Simulation summary

[r2SCAN+rVV10] LaPdSb (P63/mmc): field gradient Vzz (Pd) = 14.9 ×10²¹ V/m², field gradient's asymmetry (Pd) = 0.00, quadrupole coupling size (Pd) = 238 MHz, highest NQR line (Pd) = 71.5 MHz, field gradient Vzz (Sb) = -9.71 ×10²¹ V/m², field gradient's asymmetry (Sb) = 0.00
[DFT (r2SCAN)] intermetallic Y₄Pd₆Pt₇ (Im3̄m, No. 229): field gradient Vzz (Y) = 3.21 ×10²¹ V/m², field gradient's asymmetry (Y) = 0.00, field gradient Vzz (Pd) = -6.90 ×10²¹ V/m², field gradient's asymmetry (Pd) = 0.00, quadrupole coupling size (Pd) = 110 MHz, highest NQR line (Pd) = 33.0 MHz
[r2SCAN+rVV10] LiSc2PaSe6 (R3): field gradient Vzz (Li) = 0.014 ×10²¹ V/m², field gradient's asymmetry (Li) = 0.00, quadrupole coupling size (Li) = 0.014 MHz, highest NQR line (Li) = 0.007 MHz, field gradient Vzz (Pa) = -0.99 ×10²¹ V/m², field gradient's asymmetry (Pa) = 0.00
[r2SCAN+U+rVV10] cesium rubidium manganese bromide (Cs₂RbMn₂Br₇) (I4/mmm, No. 139): field gradient Vzz (Cs) = -0.78 ×10²¹ V/m², field gradient's asymmetry (Cs) = 0.00, quadrupole coupling size (Cs) = 0.065 MHz, highest NQR line (Cs) = 0.014 MHz, field gradient Vzz (Rb) = 0.36 ×10²¹ V/m², field gradient's asymmetry (Rb) = 0.00
[r2SCAN+rVV10] cesium lead cerium telluride (Cs₃PbCe₃Te₈) (R3̄m, No. 166): field gradient Vzz (Cs) = -7.96 ×10²¹ V/m², field gradient's asymmetry (Cs) = 0.75, quadrupole coupling size (Cs) = 0.661 MHz, highest NQR line (Cs) = 0.133 MHz, field gradient Vzz (Pb) = -4.00 ×10²¹ V/m², field gradient's asymmetry (Pb) = 0.43
[r2SCAN+rVV10] intermetallic K₆AlBi₃ (P2₁/m, No. 11): field gradient Vzz (Al) = 4.03 ×10²¹ V/m², field gradient's asymmetry (Al) = 0.22, quadrupole coupling size (Al) = 14.3 MHz, highest NQR line (Al) = 4.25 MHz
[r2SCAN+rVV10] nickel vanadium telluride (NiV₂Te₆) (C2/m, No. 12): field gradient Vzz (Ni) = -7.72 ×10²¹ V/m², field gradient's asymmetry (Ni) = 0.26, quadrupole coupling size (Ni) = 30.2 MHz, highest NQR line (Ni) = 15.3 MHz, field gradient Vzz (V) = -2.63 ×10²¹ V/m², field gradient's asymmetry (V) = 0.05
[DFT (r2SCAN)] K3CdH5 (I4/mcm): field gradient Vzz (Cd) = -3.02 ×10²¹ V/m², field gradient's asymmetry (Cd) = 0.00
[DFT (r2SCAN)] Y6MgAl3 (P21/m): field gradient Vzz (Mg) = 0.57 ×10²¹ V/m², field gradient's asymmetry (Mg) = 0.04, quadrupole coupling size (Mg) = 2.73 MHz, highest NQR line (Mg) = 0.819 MHz
[DFT (r2SCAN)] zirconium ruthenium arsenide (Zr₆RuAs₂) (P6̄2m, No. 189): field gradient Vzz (Ru) = 16.0 ×10²¹ V/m², field gradient's asymmetry (Ru) = 0.00, quadrupole coupling size (Ru) = 178 MHz, highest NQR line (Ru) = 53.5 MHz, field gradient Vzz (As) = -1.32 ×10²¹ V/m², field gradient's asymmetry (As) = 0.00
[r2SCAN+rVV10] chromium titanium telluride (Cr₄TiTe₈) (P3̄m1, No. 164): field gradient Vzz (Ti) = -2.53 ×10²¹ V/m², field gradient's asymmetry (Ti) = 0.00, quadrupole coupling size (Ti) = 15.1 MHz, highest NQR line (Ti) = 3.24 MHz
[DFT (r2SCAN)] ordered Hf₀.₂₅Ti₀.₇₅O₂ (P1̄, No. 2): field gradient Vzz (Hf) = 11.1 ×10²¹ V/m², field gradient's asymmetry (Hf) = 0.20, quadrupole coupling size (Hf) = 902 MHz, highest NQR line (Hf) = 192 MHz